DFT results

r2SCAN predicts that Ca2AuP (space group Fm-3m) has a density of 5.658 g/cm^3, an avg. NN distance rNN of 3.085 Å, a unit-cell parameter a of 7.125 Å and an average distance from the P site to its 8 nearest neighbors of 3.085 Å.
HSE06 gives InGa3As2Sb2 (space group Pm) a mean atomic volume of 27.2 Å³/atom.
r2SCAN predicts that MoGaO4 (space group I41md) has a mean atomic volume of 10.6 Å³/atom.
PET-OMAD-S (machine-learned potential) gives CsCl-type RhIn (space group Pm-3m) an incompressibility of 157 GPa.
In the lab, BeS (F-43m) at ambient pressure shows a band gap of 5.5 eV. HSE06 predicts that zinc blende BeS (space group F-43m) (at 4.5 GPa) has a theoretical bandgap of 4.07 eV.
PET-OMat-S (machine-learned potential) predicts that Ga5AlPAs5 (space group P3m1) has a Hill-averaged shear modulus GH of 39.93 GPa, a Young's modulus (Voigt–Reuss–Hill average) of 98.83 GPa, an elastic stiffness coefficient c11 of 120.5 GPa, an elastic stiffness coefficient c12 of 41.61 GPa, an elastic stiffness coefficient c13 of 25.10 GPa and an elastic stiffness coefficient c33 of 139.9 GPa.
HSE06 predicts that W2CuRh (space group Pmm2) has an electronic density of states near the Fermi level (within about 0.2 eV) of 0.475 states/eV per atom and an average Fermi velocity of 5.545 10⁵ m/s.
r²SCAN+rVV10 predicts that Cu2InGaSe2Te2 (space group C2) (under biaxial strain of -3% in the (001) plane) has a theoretical minimum direct energy gap of 0.250 eV.
PBEsol predicts that CaSi2Al2 (space group P4/nmm) (lattice parameters set to CaGa2Al2 values) has an electronic density of states near the Fermi level (within about 0.2 eV) of 0.528 states/eV per atom.
PET-OMat-S (machine-learned potential) predicts that WNb2Mo3 (space group Cmmm) has a mean atomic volume of 16.6 Å³/atom.
HISS predicts that Zr2TiSe4S2 (space group C2/m) has a theoretical bandgap of 1.15 eV.
r²SCAN+D3(BJ)-ATM gives RbLiMgSe2 (space group I-4m2) an ε(0) of 8.2.